DFT results

[DFT-LDA] Ta2NbSb (space group Ama2, orthorhombic): electronic density of states near the Fermi level (within about 0.2 eV) = 0.471 states/eV per atom
[HISS] LaAgAs (space group P63/mmc): elastic stiffness c33 = 85.71 GPa, elastic stiffness c44 = 43.95 GPa, Poisson's ratio (Voigt–Reuss–Hill average) = 0.278, longitudinal wave speed c_L in a polycrystal = 4.260 km/s, shear sound speed (polycrystalline) = 2.362 km/s, elastic Debye temperature θ_D = 272.3 K
[r²SCAN] ordered K0.5Na0.5InSi (space group P4mm, tetragonal): volume per atom = 26.7 A^3/atom
[OFR2] AlB2-type chromium diboride: ΔH_f = -0.31 eV/atom; vs expt.: formation enthalpy -31 kcal/mol (C32, hexagonal)
[r²SCAN] Ga2NP (space group R3m, rhombohedral): unit-cell edge length a = 3.524 Å, c = 34.77 Å, mass per unit volume = 4.914 g/cm3, mean NN distance = 2.081 Å
[r²SCAN] SrRhNiGa2 (space group I-4m2): phonon resistivity ρ_ph perpendicular to c at T = 300 K = 23.71 μΩ·cm, phonon resistivity ρ_ph parallel to c at T = 300 K = 11.21 μΩ·cm, dimensionless electron–phonon coupling λ_el-ph = 0.239, electron mean free path at 300 K = 11.59 nm
[GGA-PBEsol] SrTe2O6 (space group R3): CBM effective mass = 1.76 mₑ
[GFN1-xTB (tight binding)] SnGe4 (space group Imma), +2.4% biaxial strain in the (100) plane, other dimensions held: ΔE vs. the undeformed cell = 13.13 meV per atom, mean biaxial stress (tension positive) = 3.184 GPa